r²SCAN+rVV10 gives rhombohedral Bi5Cl12Ga3 [R-3c] a first moment of the normalized bismuth partial phonon density of states of 71 cm⁻¹, a first moment of the normalized gallium partial phonon density of states of 193 cm⁻¹ and a first moment of the normalized chlorine partial phonon density of states of 161 cm⁻¹. r²SCAN+U predicts that CuMnO3 [P-1] has a first moment of the normalized copper partial phonon density of states of 199 cm⁻¹, a first moment of the normalized manganese partial phonon density of states of 335 cm⁻¹ and a first moment of the normalized oxygen partial phonon density of states of 470 cm⁻¹. r2SCAN gives triclinic BiCuS [P1] a phonon band center of 140 cm⁻¹, a ΘD from the first moment of the phonon DOS of 269 K, a largest frequency gap in the phonon band structure of 19 cm⁻¹, a ZPVE of 26.1 meV atom⁻¹ and a specific heat cv at 298 K of 0.233 J/(g K). r²SCAN+U predicts that trigonal CoGeO6Ru [P-31c] has a phonon band center of 387 cm⁻¹, a ΘD from the first moment of the phonon DOS of 742 K, a largest frequency gap in the phonon band structure of 23 cm⁻¹, a ZPVE of 71.9 meV atom⁻¹ and a specific heat cv at 298 K of 0.504 J/(g K). r2SCAN predicts that rhombohedral lithium hexafluorobismuthate [R-3] has a first moment of the normalized lithium partial phonon density of states of 321 cm⁻¹, a first moment of the normalized bismuth partial phonon density of states of 153 cm⁻¹ and a first moment of the normalized fluorine partial phonon density of states of 289 cm⁻¹. r2SCAN gives monoclinic N3RuSr [P2/m] a first moment of the normalized strontium partial phonon density of states of 125 cm⁻¹, a first moment of the normalized ruthenium partial phonon density of states of 195 cm⁻¹ and a first moment of the normalized nitrogen partial phonon density of states of 541 cm⁻¹. r2SCAN predicts that hexagonal BCo4Y [P6/mmm] has a first moment of the normalized yttrium partial phonon density of states of 145 cm⁻¹, a first moment of the normalized cobalt partial phonon density of states of 201 cm⁻¹ and a first moment of the normalized boron partial phonon density of states of 503 cm⁻¹. r2SCAN gives Y6IrO12 [R-3] a first moment of the normalized yttrium partial phonon density of states of 190 cm⁻¹, a first moment of the normalized iridium partial phonon density of states of 198 cm⁻¹ and a first moment of the normalized oxygen partial phonon density of states of 417 cm⁻¹. r2SCAN gives hexagonal CCaCsFO3 [P-62m] a first moment of the normalized cesium partial phonon density of states of 76 cm⁻¹, a first moment of the normalized calcium partial phonon density of states of 220 cm⁻¹, a first moment of the normalized carbon partial phonon density of states of 1004 cm⁻¹, a first moment of the normalized oxygen partial phonon density of states of 481 cm⁻¹ and a first moment of the normalized fluorine partial phonon density of states of 207 cm⁻¹. r²SCAN+rVV10 gives tetragonal AgI2Tl [I4/mcm] a first moment of the normalized thallium partial phonon density of states of 37 cm⁻¹, a first moment of the normalized silver partial phonon density of states of 64 cm⁻¹ and a first moment of the normalized iodine partial phonon density of states of 74 cm⁻¹. r²SCAN+rVV10 gives monoclinic AlRb6Sb3 [P2_1/m] a first moment of the normalized rubidium partial phonon density of states of 65 cm⁻¹, a first moment of the normalized aluminum partial phonon density of states of 246 cm⁻¹ and a first moment of the normalized antimony partial phonon density of states of 80 cm⁻¹. r²SCAN+rVV10 gives Cu2HgGeTe2Se2 [C2] a first moment of the normalized copper partial phonon density of states of 124 cm⁻¹, a first moment of the normalized mercury partial phonon density of states of 60 cm⁻¹, a first moment of the normalized germanium partial phonon density of states of 181 cm⁻¹, a first moment of the normalized tellurium partial phonon density of states of 118 cm⁻¹ and a first moment of the normalized selenium partial phonon density of states of 153 cm⁻¹. r²SCAN+U predicts that 4H-Ba0.5Sr0.5MnO3 has a first moment of the normalized barium partial phonon density of states of 112 cm⁻¹, a first moment of the normalized strontium partial phonon density of states of 118 cm⁻¹, a first moment of the normalized manganese partial phonon density of states of 337 cm⁻¹ and a first moment of the normalized oxygen partial phonon density of states of 417 cm⁻¹. r2SCAN gives Sr4Ir6O19 [I23] a phonon band center of 343 cm⁻¹, a ΘD from the first moment of the phonon DOS of 658 K, a largest frequency gap in the phonon band structure of 38 cm⁻¹, a ZPVE of 63.8 meV atom⁻¹ and a specific heat cv at 298 K of 0.310 J/(g K). r2SCAN gives tetragonal BaGa4 [I4/mmm] a first moment of the normalized barium partial phonon density of states of 91 cm⁻¹ and a first moment of the normalized gallium partial phonon density of states of 130 cm⁻¹. r2SCAN gives MgZn2Se3 [Cc] a first moment of the normalized magnesium partial phonon density of states of 254 cm⁻¹, a first moment of the normalized zinc partial phonon density of states of 143 cm⁻¹ and a first moment of the normalized selenium partial phonon density of states of 152 cm⁻¹.